[DD-r²SCAN] 4H-carborundum, F_C-Ti_Si complex, lowest formation energy configuration for each q (remark: not checked against measurements): relaxation volume of the defect with charge 0 = 9.7 Å^3, slope of the defect formation energy versus biaxial strain in the (001) plane (tensile positive) for charge state 0 = -16 meV/%, strain sensitivity of the defect formation energy under [100] uniaxial tensile stress, signed minimum over orientations (q = 0) = -14 meV/%, strain sensitivity of the defect formation energy under [100] uniaxial tensile stress, signed maximum over orientations (q = 0) = -2 meV/%
[HSE] α-aluminum(III) oxide (#167), N_O-Si_Al complex, lowest formation energy configuration for each q (remark: not checked against measurements): relaxation volume for q = +1, EF at the VBM = -0.3 Å^3, relaxation volume for q = +1, EF at the CBM = 7.9 Å^3
[HSEsol] wurtzite GaN (P63mc), Ca on Ga's site next to interstitial H, in its lowest form at each charge (remark: not checked against measurements): relaxation volume of the defect with charge 0 = 12.5 Å^3, slope of the defect formation energy versus biaxial strain in the (001) plane (tensile positive) for charge state 0 = -278 meV/%, strain sensitivity of the defect formation energy under [100] uniaxial tensile stress, signed minimum over orientations (q = 0) = -99 meV/%, strain sensitivity of the defect formation energy under [100] uniaxial tensile stress, signed maximum over orientations (q = 0) = -90 meV/%
[HSE] w-aluminium nitride, Ca_Al-H_i complex, lowest formation energy configuration for each q (remark: the pair may not be bound; not checked against measurements): relaxation volume for q = -2, EF at the VBM = 16.6 Å^3, relaxation volume for q = -2, EF at the CBM = 2.6 Å^3, biaxial strain coefficient of the formation energy ((001) plane, tensile strain positive) in charge state -2, Fermi energy at the valence-band maximum = -556 meV/%, strain derivative of the defect formation energy for uniaxial stress along [100] (tensile strain positive), charge state -2, EF at the VBM, minimum over defect orientations = -208 meV/%, max ∂E_form/∂ε for [100] uniaxial stress, tension positive, maximum taken over orientations, charge state q = -2, εF = VBM = -192 meV/%